Calculated properties

We ran PET-OMat-S+D3(BJ) (machine-learned potential) on Ga substituting for Ge in Ba2Ge (Pnma) (1 in 8) and found that its ΔE_sub is 0.92 eV.
When a neutral Ni-on-Ir antisite defect in Ni3IrGe2Si2 (I4mm) (pure-element reservoirs, 32-atom supercell) is calculated with PET-OMat-S (machine-learned potential), the formation energy is 0.25 eV.
We ran PBE0@PBE on the (010) surface of BaNCSCl (P21/m) (9.1 Å film) and found that its calculated bandgap energy is 5.94 eV.
When a two-dimensional (2D) nanosheet of NbSnS4 (niobium tin sulfide) (P2/m) (2-layer slab) is calculated with optB88-vdW, the electronic density of states near the Fermi level (within about 0.2 eV) is 0.412 states/eV per atom.
When InGa2Al2As5 (Cm) is calculated with DFT (LDA), the average volume per atom is 23.2 Å³/atom.
When a two-dimensional (2D) nanosheet of 1T-TiSSe (P3m1) (2-layer slab) is calculated with DFT-PBEsol, the DOS at the Fermi level is 0.251 states/eV per atom.
When Bi replacing S (site 3 of 3) in Hf2TiS3Se3 (P3m1) (1 out of 12) is calculated with DFT-PBEsol (remark: doubtful: the moment doesn't fit the electron count, so bands are partly filled on this k-mesh), the total spin moment ms of the cell is 0.514 μB and the largest atomic spin magnetic moment is 0.142 μB.
When the (100) facet of low cristobalite (SiO2) (5.1 Å thin film) is calculated with DFT (LDA), the calculated bandgap energy is 5.44 eV. In the lab, bulk SiO2 (phase not stated) shows a band gap of 9.0 eV (indirect).
When a neutral vacancy on the N sublattice in Ti3CN2 (I4/mmm) (cell size N_atoms = 30) is calculated with DFT-r2SCAN, the electronic density of states near the Fermi level (within about 0.4 eV) is 0.325 states/eV per atom.
When VW2SiGe5 (Cm) is calculated with MACE-MPA-0 (machine-learned potential), the Voigt–Reuss–Hill shear modulus is 128.3 GPa, the Hill Young's modulus EH is 304.0 GPa, the frequency of the highest optical mode at Γ in the computed cell is 298.9 1/cm, the energy relative to the composition-weighted average of VW2Si6 and VW2Ge6 in their C2/m forms is 10.90 meV per atom, the VRH Poisson's ratio is 0.184 and the longitudinal wave velocity of the polycrystalline aggregate is 5.745 km/s.
When a neutral Se-on-Te antisite (site 3 of 3) in a sheet of Hf3SSe2Te3 (27-atom cell) is calculated with DFT-PBEsol (remark: doubtful), the electronic density of states near the Fermi level (within about 0.4 eV) is 0.171 states/eV per atom.
We ran GFN1-xTB (tight binding) on a neutral Si vacancy (site 2 of 5) in Si7C (Amm2) (32-atom cell) and found that its electronic density of states near the Fermi level (within about 0.4 eV) is 0.247 states/eV per atom.
When a neutral Al-on-C antisite defect in 211 MAX phase Nb2AlC (pure-element reservoirs, 32-atom supercell) is calculated with DFT-PBEsol, the formation energy is 6.04 eV.
We ran DFT-PBE on the (010) facet of Ga2AlP2As (Cm) (5.9 Å thin film) (remark: doubtful: it includes the strain energy of another functional's geometry) and found that its specific surface energy is 0.77 J m⁻².
We ran DFT-PBE on a two-dimensional (2D) nanosheet of SnBiSbTe4 (R3m) (1L) and found that its calculated minimum direct energy gap is 0.875 eV.
We ran DFT-HSE06 on a sheet of BiSc2SbSe2Te4 and found that its calculated bandgap energy is 1.19 eV.